DFT results

Compound; Space group; System; Functional; Remark; Result
GaS2; P-1; (10-1) surface, ending in S over Ga; r2SCAN+rVV10; -; directionally averaged tensile surface stress 0.1 N/m
tetragonal Al8Cr4Ce(1 1 0); I4/mmm, #139; 2 Cr termination above 2 Al; r2SCAN; -; work function φ 4.0 eV
LaPdAuGe2; P4/nmm; (001) surface, ending in half a plane of Au over Ge; r2SCAN; -; surface formation energy 1.1 J m-2
orthorhombic Hf2N2S; Immm, #71; Hf self-interstitial (Hf_i); r2SCAN with HSE06 band edges; further charges may be stable; "unpaired-electron count n_unp at a net charge of +4 0.00; unpaired-electron count n_unp at a net charge of +3 1; unpaired-electron count n_unp at a net charge of +2 0.00; unpaired-electron count n_unp at a net charge of +1 1; unpaired-electron count n_unp at a net charge of 0 0.00"
wurtzite gallium(III) nitride; -; Hf diffusing interstitially, charge state +2; r2SCAN; In r2SCAN a form with the displaced host atom further from the guest, or the host further rearranged, lies up to 0.1 eV below the lowest compact form; "migration energy for two-dimensional diffusion in the (0 0 1) plane 1.91 eV; activation barrier for 3D migration (upper bound) 2.07 eV"
PoO2; Fm-3m; Cl on O's site; HSE06; -; "(+/0) charge transition level above the VBM 2.58 eV; (+/0) charge transition level below the CBM 0.00 eV"
monoclinic Ba2VO9P2(1 1 0); C2/c, #15; O termination above O and BaO, from the bulk band edges; r2SCAN+U; -; electron affinity χ 2.8 eV
cubic In6PtGe2O9; Fm-3m, #225; substitutional Cr on the Pt site (CrPt); r2SCAN with HSE06 band edges; -; "ZPL position for electron capture by a center of charge 0 1.65 eV; Franck–Condon shift for electron capture at charge 0 0.42 eV; mean phonon energy of the q → q − 1 electron-capture transition with q = 0 50 meV; lower bound on the Huang–Rhys factor S for electron capture in charge state 0 8.4; classical electron capture barrier ΔE_b (initial charge 0) 0.91 eV; E_em (radiative e⁻ capture, initial charge 0) 1.23 eV"
pyrite-type MgSe2; -; Se vacancy defect (VSe); r2SCAN with HSE06 band edges; -; "(0/−) charge transition level above the VBM 2.11 eV; (0/−) charge transition level below the CBM 0.53 eV"
orthorhombic Cr3C(1 0 0); Pnma, #62; Cr termination above C; r2SCAN; -; shift of the outer Cr atoms toward the vacuum, relative to the slab midplane 0.01 Å
TiWCu; P4/nmm; (100) surface, ending in TiWCu over TiWCu; r2SCAN; -; surface formation energy 3.0 J m-2
tetragonal aluminium thiophosphate; P-42c, #112; substitutional As on the S site (AsS), in the growth regime where the defect forms most readily; r2SCAN+rVV10 with HSE06 band edges; -; "formation energy at the VBM for charge state +1 0.98 eV; formation energy at the VBM for charge state 0 1.90 eV; formation energy at the VBM for charge state -1 4.03 eV"
tetragonal TiSc4N5(1 0 1); I4/mmm, #139; a half layer of N termination above Sc, N, Sc, N and Ti; r2SCAN; -; surface formation energy 3.0 J m-2
kesterite ZnAg2GeS4; -; S vacancy defect (VS), in the growth regime where the defect forms most readily; r2SCAN with HSE06 band edges; -; "formation energy at the VBM for charge state +2 0.37 eV; formation energy at the VBM for charge state +1 0.94 eV; formation energy at the VBM for charge state 0 1.59 eV"
rhombohedral potassium hexafluoroarsenate(V); R-3, #148; (10-11) slab, a half layer of K termination above F; r2SCAN; -; surface formation energy 0.2 J m-2
tetragonal Sn2Mg4Ba(1 1 0); P42/mnm, #136; Ba2Sn2 termination above 2 Mg; r2SCAN; -; work function φ 2.7 eV
triclinic CuP10; P-1, #2; substitutional O on the P site (OP), lattice site 2i, frac. coords [0.25, 0.91, 0.55]; r2SCAN+rVV10 with HSE06 band edges; -; "(+/0) charge transition level above the VBM 1.03 eV; (+/0) charge transition level below the CBM 0.64 eV; (0/−) charge transition level above the VBM 1.18 eV; (0/−) charge transition level below the CBM 0.50 eV"
monoclinic gadolinium disilicate(0 1 0); P21/c, #14; O (out of GdO) termination above a half layer of O, a half layer of O, Si, O, Gd (out of GdO) and GdSiO, from the bulk band edges; HSE06; -; electron affinity χ 2.3 eV
trigonal Zn2Cu2Ca3P4(0001); P-3m1, #164; Zn termination above P, from the bulk band edges; r2SCAN; -; electron affinity χ 3.5 eV
monoclinic silver(I) carbonate(1 1 -1); -; AgO termination above C, from the bulk band edges; r2SCAN; -; ionization potential 5.3 eV
tetragonal stannous oxide; -; H diffusing interstitially, charge state +1; HSE06; this method missed its lab check; barrier height for (0 0 1) in-plane migration 0.43 eV
cubic ordered Mg0.75Cd0.25Te(1 1 0); P-43m, #215; MgCdTe2 termination above Mg2Te2, from the bulk band edges; HSE06; -; ionization potential 6.3 eV
monoclinic Al14Ca11O32; C2, #5; Ca-on-Al antisite defect (CaAl), Wyckoff 4c, x = 0.02, y = 0.13, z = 0.29; r2SCAN with HSE06 band edges; further charges may be stable; "(0/−) charge transition level above the VBM 2.14 eV; (0/−) charge transition level below the CBM 2.75 eV"
Mg3N2; R-3c; (0001) surface, ending in N over 3 Mg, from the bulk band edges; r2SCAN; -; electron affinity χ 3.5 eV
B-tantalum(V) oxide; -; substitutional Zr on the Ta site (ZrTa); r2SCAN with HSE06 band edges; -; "ZPL position for electron capture by a center of charge 0 3.86 eV; Franck–Condon shift for electron capture at charge 0 1.20 eV; mean phonon energy of the q → q − 1 electron-capture transition with q = 0 54 meV; lower bound on the Huang–Rhys factor S for electron capture in charge state 0 22.1; classical electron capture barrier ΔE_b (initial charge 0) 1.48 eV; E_em (radiative e⁻ capture, initial charge 0) 2.66 eV"
monoclinic Ti2In2O7(0 1 0); C2/m, #12; In termination above 2 O; r2SCAN; -; surface formation energy 1.2 J m-2
BaSrNb4O12; P4/mmm; (100) surface, ending in half a plane of O over BaNb2O2, from the bulk band edges; HSE06; -; ionization potential 7.4 eV
CuAu-type In0.5Ga0.5As; -; complex formed by substitutional Sn on the In site and substitutional Si on the In site (SnIn–SiIn), ordered mixed crystal; HSE06; -; pair binding energy (positive if bound) for (Si_In–Sn_In)^2+ formed from Si_In^+ + Sn_In^+ -0.26 eV
monoclinic Rb2H4TeO6; C2/c, #15; -; HSE06; -; calculated single-layer band gap 4.76 eV
orthorhombic zirconium disilicide(0 0 1); Fddd, #70; ZrSi2 termination above ZrSi2; r2SCAN; -; directionally averaged tensile surface stress 1.8 N/m
double perovskite ErNaCs2Cl6; -; Er vacancy defect (VEr), in the growth regime where the defect forms most readily; r2SCAN+rVV10 with HSE06 band edges; further charges may be stable; formation energy at the VBM for charge state -3 11.77 eV
cubic ordered Hg0.25Cd0.75S; P-43m, #215; Cd self-interstitial (Cd_i), in the growth regime where the defect forms most readily; r2SCAN+rVV10 with HSE06 band edges; further charges may be stable; formation energy with the Fermi level at midgap 1.21 eV